| Crystal | Symmetry | Case | Functional | Remark | Result | expt. |
|---|---|---|---|---|---|---|
| Pd4ZnAl3 | R-3m | (11-20) surface plane | r2SCAN meta-GGA | on (11−20), with the saddle 0.01 eV below the gas | ΔE‡_diss from H2S(g) (r²SCAN) 0.00 eV | - |
| CaPt4Ga2 | P42/mnm | (2 2 1) surface plane | r2SCAN meta-GGA | - | surface energy γ 1.37 J/m² | - |
| MoRu6Al5 | Cmmm | - | r2SCAN meta-GGA | - | magnetic moment 0.00 μ_B/atom | - |
| Mg4Mo2O9 | C2/c | - | r²SCAN+U (on a learned potential's structures, which DFT didn't relax again where its forces were small, with any size correction from that potential's own relaxations) | here with no correction for the supercell's size | hydrogen interstitial migration energy for three-dimensional diffusion 0.735 eV | - |
| Sm3WO7 | C2221 | - | r2SCAN meta-GGA | 4f moments left out; the magnetic order is undecided | maximum magnetic moment on an individual atom 0.41 μ_B; saturation magnetisation μ_0M_s 0.08 T | - |
| pseudobrookite Sc2TiO5 | - | (0 1 1) surface plane | r2SCAN meta-GGA | - | surface energy γ 1.05 J/m² | - |
| Ca3SiO5 | P63mc | - | r2SCAN meta-GGA | - | ρ 3.10 g/cm^3; signed distance to the hull of all other phases (positive above) 28 meV per atom; atomization energy per atom 6.07 eV/atom | Ca3SiO5 (hexagonal, R3m): density = 3.224 g/cm³ |
| PrCd3P3 | P63/mmc | point defect Vac_Cd×, cadmium-rich environment | r2SCAN meta-GGA | - | E_form 1.26 eV | - |
| Sc5GeS4 | I4/m | - | r²SCAN+rVV10 | 97% if the elements aren't told apart | fraction of the Wulff shape covered by the predominant {hkl} family 63 % | - |
| Sr3CdO | P4/mmm | - | r²SCAN+rVV10 | - | maximum magnetic moment on an individual atom 0.19 μ_B; saturation magnetisation μ_0M_s 0.00 T; absolute value of the spin polarization at EF 0.00 %; energy of the lowest non-ferromagnetic order relative to the ferromagnetic state -26 meV per magnetic atom | - |
| Sr2Rh3Zn | R-3m | - | r²SCAN+rVV10 | - | ρ 8.09 g/cm^3; signed distance to the hull of all other phases (positive above) -12 meV per atom; atomization energy per atom 4.19 eV/atom; total density of states (TDOS) at EF 0.53 per eV per atom | - |
| CuIn2PS2 | Cm | - | r2SCAN meta-GGA | - | electron effective mass m* 0.10 m_0 | - |
| Sc4Se3S2 | C2/m | (3 1 -2) surface plane | r2SCAN meta-GGA | - | adsorption energy of intact H2 (r²SCAN) -0.19 eV | - |
| CeThSi | I4/mmm | - | r²SCAN+rVV10 | - | modulus of rigidity 48 GPa; Young's modulus 121 GPa | - |
| CuIn2AsSe2 | I-4m2 | - | r²SCAN+rVV10 | - | magnetic moment 0.00 μ_B/atom | - |
| SrAl2S4 | Fddd | - | HSE06 hybrid DFT | - | calculated band-gap energy 4.82 eV | - |
| GaSiO3 | I41/a | (1 0 0) surface plane | r2SCAN meta-GGA | - | surface energy γ 0.90 J/m² | - |
| CaCrP2O7 | P-1 | - | r²SCAN+U | - | formation energy per atom -2.72 eV/atom | - |
| V4C | I41/amd | point defect O_i | r2SCAN meta-GGA | - | E_bind (single O interstitial) 3.61 eV; change in cell volume induced by one extra oxygen atom 5.7 Å3; net cell magnetic moment change ΔM for one added O atom 0.00 μ_B | - |
| FeAl5 | I4/mcm | (1 1 0) surface plane | r2SCAN meta-GGA | - | surface energy γ 1.25 J/m² | - |
| rock-salt ZrN | Fm-3m | dilute Cu solute | r2SCAN meta-GGA | - | solution enthalpy ΔH_sol of copper 1.37 eV; solution energy of Cu referenced to its chemical potential at saturation 1.37 eV; change in crystal volume on incorporating a single copper impurity -2.0 Å3; enthalpy of solution at saturation relative to that from the pure element 0.00 eV | - |
| InSbBr6 | C2 | - | r²SCAN+rVV10 | - | modulus of rigidity 8 GPa; Young's modulus 19 GPa | - |
| HfZr5N5 | C2/m | - | r2SCAN meta-GGA | - | formation energy per atom -1.80 eV/atom | - |
| CeIr2 | Fd-3m | (1 1 0) surface plane | r2SCAN meta-GGA | - | surface energy γ 1.84 J/m² | - |
| Ti4CN3 | R-3m | (01-18) surface plane | RPBE | - | adsorption energy of CO calculated with the RPBE functional -0.51 eV | - |
| Cu2AlSe3 | Cc | - | r²SCAN+rVV10 | - | modulus of rigidity 23 GPa; Young's modulus 63 GPa | - |
| HfZr2N4 | Cmcm | - | r2SCAN meta-GGA | - | formation energy per atom -1.77 eV/atom | - |
| Bi3O2S3 | I4/mmm | - | r²SCAN+D4 | - | ρ 7.61 g/cm^3; signed distance to the hull of all other phases (positive above) 32 meV per atom | - |
| C6O2F4 | P21/c | - | r²SCAN+rVV10 | - | ρ 2.17 g/cm^3; signed distance to the hull of all other phases (positive above) 407 meV per atom; atomization energy per atom 5.41 eV/atom | - |
| ZrFeAl | Amm2 | - | r2SCAN meta-GGA | - | ρ 5.96 g/cm^3; signed distance to the hull of all other phases (positive above) 9 meV per atom; atomization energy per atom 5.05 eV/atom; total density of states (TDOS) at EF 0.64 per eV per atom | - |
| Sm3Cu3Sb4 | I-43d | interstitial Ag | the study of a defect (r²SCAN, against HSE06's band edges) | - | defect formation energy at mid-gap under the most favorable growth conditions 2.00 eV; interstitial E_f at EF = Eg/2 (elemental chemical potential) 2.00 eV | - |
| FeRh3O8 | Immm | - | r2SCAN meta-GGA | - | atomic volume 10.0 Å3/atom | - |